Calculated properties

Crystal; Case; Functional; Remark; Result
SiO2 (amorphous); one He atom, one amorphous cell, at its Si6O6 ring bottleneck, nearest atom 2.31 Å from the center in the gas-free matrix, minimum penetrant–matrix distance He–O 2.47 Å; rev-vdW-DF2 on r²SCAN+rVV10 geometries; "not checked against measurements; a learned potential made the glass"; "activation energy for permeation, from the gas phase to the top of the easiest path through the glass 0.20 eV; diffusion barrier (highest point on the lowest-barrier path through the glass, relative to the lowest-energy site) 0.25 eV"
OSG (SiCOH) with one methyl group per Si atom (modeled as Si22C22O33H66); one HCl molecule, at one supercell's bottleneck, with a closest H–H contact of 2.29 Å and its centre 1.46 Å from the nearest atom of the empty host; r²SCAN on r²SCAN+rVV10 geometries; "not checked against measurements; the glass is a bond-switching model; the top is approximate, as no saddle converged"; "activation energy for permeation, from the gas phase to the top of the easiest path through the glass 0.26 eV; diffusion barrier (highest point on the lowest-barrier path through the glass, relative to the lowest-energy site) 0.47 eV"
a-SiC:H (42 at.% H, Si40C44H60); one CO molecule, at the bottleneck of one simulation cell, centered 1.23 Å from the nearest atom of the unperturbed glass, shortest guest–host contact C···H 1.87 Å; r²SCAN on r²SCAN+rVV10 geometries; "not checked against measurements; the glass is a bond-switching model; for the intact gas, which may also react with the glass"; "activation energy for permeation, from the gas phase to the top of the easiest path through the glass 1.10 eV; diffusion barrier (highest point on the lowest-barrier path through the glass, relative to the lowest-energy site) 1.09 eV"
hydrogenated amorphous silicon carbonitride (SiCN:H) with 39% H (modelled as Si36N22C28H54); one HCl molecule, at one cell's bottleneck, centred 0.98 Å from the nearest atom of the undisturbed glass, closest contact H to H 2.05 Å; r²SCAN on r²SCAN+rVV10 geometries; "not checked against measurements; the glass is a bond-switching model; for the intact gas, which may also react with the glass; the gas reacts beyond the saddle"; "activation energy for permeation, from the gas phase to the top of the easiest path through the glass 1.98 eV; diffusion barrier (highest point on the lowest-barrier path through the glass, relative to the lowest-energy site) 2.20 eV"
HfSiO4 (amorphous); one Ne atom, at the migration bottleneck of one glass model, inside a ring with 3 Hf, 2 Si and 5 O members, centred 2.01 Å from the nearest atom before gas insertion, tightest contact 2.39 Å from guest Ne to host O; rev-vdW-DF2 on r²SCAN+rVV10 geometries; "not checked against measurements; a learned potential made the glass"; "activation energy for permeation, from the gas phase to the top of the easiest path through the glass 0.94 eV; diffusion barrier (highest point on the lowest-barrier path through the glass, relative to the lowest-energy site) 0.98 eV"
hydrogen-containing amorphous carbon (36 at.% H, cell formula C96H54); one CO2 molecule, at the bottleneck of one simulation cell, centered 1.74 Å from the nearest atom of the unperturbed glass, shortest guest–host contact C···H 1.78 Å; r²SCAN+rVV10; "not checked against measurements; the glass is a bond-switching model; for the intact gas, which may also react with the glass"; "activation energy for permeation, from the gas phase to the top of the easiest path through the glass 2.12 eV; diffusion barrier (highest point on the lowest-barrier path through the glass, relative to the lowest-energy site) 2.57 eV; ΔE_ZPE for the barrier to permeation 0.05 eV"
Si4O5N2 (amorphous); one triplet O2 molecule, passing through a ring of 7 Si, 3 N and 4 O at one cell's bottleneck, centered 2.1 Å from the nearest atom of the glass before gas insertion, closest approach O to O 2.40 Å; r²SCAN+rVV10; "not checked against measurements; a learned potential made the glass; the search can miss sites where the gas takes an electron or reacts"; "activation energy for permeation, from the gas phase to the top of the easiest path through the glass 1.66 eV; diffusion barrier (highest point on the lowest-barrier path through the glass, relative to the lowest-energy site) 1.88 eV; ΔE_ZPE for the barrier to permeation 0.06 eV"
organosilicate glass (SiCOH) with one methyl group to three Si (modelled as Si30C10O55H30); one H2O molecule, at one cell's bottleneck, centred 1.13 Å from the nearest atom of the undisturbed glass, closest contact H to O 1.84 Å; r²SCAN+rVV10; "not checked against measurements; the glass is a bond-switching model"; "activation energy for permeation, from the gas phase to the top of the easiest path through the glass 0.08 eV; diffusion barrier (highest point on the lowest-barrier path through the glass, relative to the lowest-energy site) 0.55 eV; ΔE_ZPE for the barrier to permeation 0.09 eV"
amorphous ZrO2; one H2 molecule, at one cell's bottleneck, in a ring of 4 Zr and 4 O atoms, centred 1.55 Å from the nearest atom of the undisturbed glass, closest contact H to O 1.33 Å; r²SCAN+rVV10; "not checked against measurements; a learned potential made the glass; for the intact gas, which may also react with the glass"; "activation energy for permeation, from the gas phase to the top of the easiest path through the glass 1.64 eV; diffusion barrier (highest point on the lowest-barrier path through the glass, relative to the lowest-energy site) 1.61 eV; ΔE_ZPE for the barrier to permeation 0.16 eV"
amorphous Ta2O5; one N2 molecule, at one cell's bottleneck, in a ring of 5 Ta and 5 O atoms, centred 1.31 Å from the nearest atom of the undisturbed glass, closest contact N to O 2.41 Å; rev-vdW-DF2 on r²SCAN+rVV10 geometries; "not checked against measurements; a learned potential made the glass; bonds of the glass change"; "activation energy for permeation, from the gas phase to the top of the easiest path through the glass 3.32 eV; diffusion barrier (highest point on the lowest-barrier path through the glass, relative to the lowest-energy site) 3.62 eV"
amorphous Si28B24N54C8H10 cell representing SiBCN with 8 at.% H; one Ne atom; PBE0-D3(BJ) on r²SCAN+rVV10 geometries; "not checked against measurements; the glass is a bond-switching model; in some cells the top is approximate, as no saddle converged"; "overall permeation barrier along the optimal minimum-energy path (MEP) through the glass, referenced to the isolated gas species (5-cell median) 0.48 eV; median percolation barrier for diffusion through 5 glass cells, each measured from its deepest site 0.55 eV"
amorphous sp² network of BN; one Ne atom, one amorphous cell, at its B8N8 ring bottleneck, nearest atom 2.15 Å from the center in the gas-free matrix, minimum penetrant–matrix distance Ne–N 2.33 Å; rev-vdW-DF2 on r²SCAN+rVV10 geometries; "not checked against measurements; the glass is a bond-switching model"; "activation energy for permeation, from the gas phase to the top of the easiest path through the glass 0.81 eV; diffusion barrier (highest point on the lowest-barrier path through the glass, relative to the lowest-energy site) 0.86 eV"